Computed values

bare α-Al₂O₃(0001) slab, ordered monolayer of the phosphonic acid C11H23O3P (R-PO(OH)2 → RPO3H* + H*, R = undec-10-enyl, H* on a surface anion) by optB88-vdW on rev-vdW-DF2 geometries (remark: this kind of calculation missed its lab check; at one density or more, protons moved, so the layer isn't quite the equation's product; at one density or more, includes a rearrangement of the surface) → packing density with the lowest energy per molecule among 2.56, 3.41 and 5.11 2.56 molecules/nm²
Al adatom on free-standing 1L 1H-MoS₂ with a V_Mo + 3V_S defect complex of adjacent sites, cut from the upper face, where it lands from above, in a periodic sheet of 77 atoms by HSE06+rVV10 on r2SCAN+rVV10 geometries → ε_HOMO relative to E_vac on the atom's side -5.99 eV, LUMO level, with the atom-side vacuum level as zero -5.17 eV
monoclinic ZrO₂, Ge_Zr-Fᵢ pair, in its lowest form at each charge by HSE06 hybrid DFT (remark: not checked against measurements) → (3-/1-) defect level above the top of the valence band 3.93 eV, pressure coefficient of the (-1/-3) transition level relative to the valence band maximum 49 meV/GPa, d[EC − ε(-1/-3)]/dP -52 meV/GPa
beta-Si₃N₄, P_Si-P_Si pair, charge 0, Cs symmetry, local vibrational mode: the 3rd highest of 4, in a phonon gap by RPBE at r2SCAN's lattice (remark: its lab check passed, but had no case like this) → harmonic frequency 810 1/cm
Cl-terminated m-HfO₂(-111) (9.2 Cl nm⁻²), reaction Hf(N2H4)2* + 4 Cl* → Hf vacancy + HfCl4(N2H4)2(g) at a top Hf atom (originally bonded to 4 O and 3 Cl), 1.31 nm² cell by ωB97M-V//r2SCAN+rVV10 (remark: not checked against measurements; includes the strain of a crowded layer; may include a rearrangement of the surface) → ΔE_des of the etch product 2.41 eV
the reaction SiF* → F* + Si* on Ni-terminated δ-Ni2Si(100) (axes b < a < c) by optB88-vdW//rev-vdW-DF2 (remark: the same calculation in rev-vdW-DF2 missed its lab check) → Ea from the adsorbed reactant 1.04 eV
low quartz (SiO₂), C_O-Fᵢ pair, charge 0, spin 1/2, about C1 symmetry, nucleus: O with 2 Si at 1.61 to 1.62 Å, 3.47 Å from the atom with the most spin by HSE06 hybrid DFT → ¹⁷O principal hyperfine coupling constant (smallest in magnitude) -1.41 MHz, ¹⁷O principal hyperfine coupling constant (middle by magnitude) -1.45 MHz, ¹⁷O principal hyperfine coupling constant (largest in magnitude) -3.12 MHz, A_iso^core(¹⁷O) 0.25 MHz
zinc blende Si₀.₅Ge₀.₅, V_Ge, an ordered alloy, charge -2, spin 1, about D2d symmetry, nucleus: Ge with 4 Si at 2.40 to 2.43 Å, 2.43 Å from the atom with the most spin, mean of 8 alike by PBEsol on HSE06 geometries (remark: a lower, rearranged state exists; the state is in doubt; the isotropic part lacks core polarization) → ⁷³Ge Fermi contact hyperfine interaction -2.11 MHz, anisotropic ⁷³Ge hyperfine coupling constant b (A∥ = a + 2b) -0.54 MHz
the reaction MoH(EtCp)* → MoH* + (EtCp)* on Mo(110) by RPBE//rev-vdW-DF2 (remark: this method puts whole depositions too far uphill) → reaction energy relative to isolated adsorbed species, without coadsorbate interactions -0.11 eV
NH₃* + I* -> NH₂* + HI* step on the Si-terminated NiSi₂(111) slab by rev-vdW-DF2 (remark: not checked against measurements) → reaction energy relative to isolated adsorbed species, without coadsorbate interactions 1.12 eV
hexagonal La2O3 (P-3m1), Sc on La's site, in its lowest form at each charge by r2SCAN meta-GGA (remark: not checked against measurements) → (1-/0) defect level above the top of the valence band 4.12 eV, pressure coefficient of the (0/-1) transition level relative to the valence band maximum 10 meV/GPa, d[EC − ε(0/-1)]/dP -8 meV/GPa
am-InGaZnO₄, O atom (bonded to 2 In, 1 Ga and 1 Zn at 1.96 to 2.37 Å), defect-free, quenched sample 5 by HSE06 on r2SCAN geometries (remark: such values missed their lab check; a learned potential made the glass) → C_Q(¹⁷O) 2.94 MHz